DFT results

With DD-r²SCAN, we obtain for Ba on Hf's site next to Ta on Hf's site in monoclinic HfO2 [P21/c] (in its lowest form at each charge) (remark: the supercell may bias an open shell's anisotropy; not checked against measurements) a strain derivative of the defect formation energy, dE_f/dε, for biaxial tension in the (001) plane, q = -2, E<sub>F</sub> at the VBM of -414 meV/% and a strain coefficient of the formation energy for uniaxial stress along [100], tension positive, charge state q = -2, E<sub>F</sub> = VBM of -200 meV/%.